Simulation summary

formula & theory & remark & reaction threshold energy from thermochemistry at 0 K [eV] \\
\hline
the gas-phase dissociative ionization e⁻ + GeH3(SMe) → GeH3 + SMe⁺ + 2 e⁻ & ωB97M-V//ωB97X-D3(BJ) & not checked against measurements & 12.31 \\
dissociative electron capture by gaseous TaCl$_{3}$Br to give TaCl$_{2}$Br + Cl⁻ & B2GP-PLYP-D3(BJ)//ωB97X-D3(BJ) & not checked against measurements; a ground state's spin is unsure & 1.02 \\
gas-phase dissociative electron attachment e⁻ + Si(OH)(OEt)3 → Si(OEt)3⁻ + OH & ωB97M-V//ωB97X-D3(BJ) & not checked against measurements & 4.35 \\
gas-phase dissociative electron attachment e⁻ + WO2H(OiPr) → WO2(OiPr)⁻ + H & PBE0-D3(BJ)//ωB97X-D3(BJ) & not checked against measurements & 1.47 \\